First-principles data

Pb2Cd2S3Se [Pmm2] | HSE06 | calculated band-gap energy: 1.7 eV
Ti2PSb [P63/mmc] | HSE06 | calculated band-gap energy: 0.0 eV
CaSnC2O6 [R-3], ε_biax = +1.5% in the (0001) plane | SCAN | calculated band-gap energy: 4.0 eV
C7H6ClNO2 [P-1], at 4.5 GPa | r2SCAN+D3(BJ) | calculated band-gap energy: 3.5 eV
AgC2N3 [Cmcm], +2% uniaxial strain along [001] | HSE06 | calculated band-gap energy: 4.0 eV
C6H5PO3 [P21/m], under an applied pressure of 1 GPa | HSE06+D3 | calculated band-gap energy: 3.5 eV
Ag2In2Te3S [C2] | GW (G0W0 from r2SCAN) | calculated band-gap energy: 0.9 eV
NbPt3S3Se5 [P3m1], +0.75% uniaxial strain parallel to [0001] | r2SCAN | calculated band-gap energy: 0.0 eV
Ba3ZnAs2O [P4/mmm], under an applied pressure of 2 GPa | PBE0 | calculated band-gap energy: 1.7 eV
CFN [I4mm] | PBEsol+D3+SOC | calculated band-gap energy: 5.9 eV
Pd2CuIn [P4/mmm], ε_biax = -2% in the (110) plane | TM | calculated band-gap energy: 0.0 eV
FeGa3 [P42/mnm] | HSE06 | calculated band-gap energy: 0.9 eV
TiAl2 [Cmcm], on the lattice of TiSi2 | HSE06 | calculated band-gap energy: 0.0 eV
Cd2BiPO6 [Cmc21] | AK13 | calculated band-gap energy: 3.8 eV
Co2AuSn4 [R-3m], at 2.5 GPa | HSE06 | calculated band-gap energy: 0.0 eV
AmOCl [P4/nmm], +1.5% uniaxial strain along [110] | HSE06 (remark: doubtful) | calculated band-gap energy: 2.3 eV